Computed values

Within LDA, orthorhombic ordered SnSe0.5Te0.5 (Amm2, No. 38) (biaxial ε_∥ = -3%, (001) plane) is found to have an energy relative to the unstrained cell of 22.38 meV/atom and a mean in-plane stress, positive in tension of -4.419 GPa.

orthorhombic InMnHfF7 (Cmcm, No. 63) was studied in r2SCAN, where its largest spin moment on one atom equals 4.650 μB.

Pb5S2Se3 (R-3m) (+0.5% uniaxial strain along [11-20]) was studied in PBE, where its volume equals 29 Å³/atom.

NiAs-type chromium antimonide (under biaxial strain of +3.6% in the (10-10) plane, other dimensions fixed) was studied in PBEsol, where its net moment equals 1.4 μB/atom.

hexagonal Li2Ni3NbO8 (P63mc, No. 186) was studied in PBE, where its largest spin moment on one atom equals 0.733 μB.

rhombohedral ordered Ga1.5Al0.5O3 (R32, No. 155) (R32 atomic arrangement with 38% mixed pairs) was studied in MACE-MPA-0 (machine-learned potential), where its volume equals 10 Å³/atom.

monoclinic ordered Ge0.75Si0.25O2 (C2, No. 5) (biaxial ε_∥ = -1.6%, (010) plane) was studied in HSE06@PBE, where its calculated smallest direct gap equals 5.498 eV.

MnP-type nickel monosilicide (biaxial ε_∥ = -2.4%, (001) plane) was studied in PBEsol, where its density of states within about 0.2 eV of the Fermi level equals 0.289 states/eV per atom, its energy relative to the unstrained cell equals 13.63 meV/atom and its mean in-plane stress, positive in tension equals -7.637 GPa.

Within PBEsol, WTi3Si2Ta2 (Pm) is found to have a volume of 16 Å³/atom.

Hf2NTe (Pmm2) was studied in PBE, where its density of states within about 0.2 eV of the Fermi level equals 0.481 states/eV per atom and its mean Fermi velocity equals 3.661 10⁵ m/s.

Within PBEsol, Fe3Co2Pt (P-3m1) is found to have a density of states within about 0.2 eV of the Fermi level of 1.061 states/eV per atom, a spin polarisation near the Fermi level of -72.90 % and a largest spin moment on one atom of 2.761 μB.

rhombohedral Lu4Ti3O12 (R-3, No. 148) (pressure: 16 GPa) was studied in PBEsol, where its calculated smallest direct gap equals 2.703 eV.

Within PBE, monoclinic PbGeSb2TeSe4 (Cm, No. 8) is found to have an energy of formation of -0.2 eV/atom.

Within PBEsol, monoclinic ordered GeS0.25Te0.25Se0.5 (Pm, No. 6) (biaxial ε_∥ = -1%, (001) plane) is found to have a mean electron mass of 0.25 m_e.

rhombohedral CaAl2ZrO6 (R32, No. 155) was studied in PBEsol, where its calculated band gap equals 3.7 eV.

Within rSCAN, orthorhombic W4Mo3 (Fmm2, No. 42) (ε_[010] = +2%, uniaxial) is found to have a density of states within about 0.2 eV of the Fermi level of 0.472 states/eV per atom, an energy relative to the unstrained cell of 7.543 meV/atom and a uniaxial stress, positive in tension of 7.601 GPa.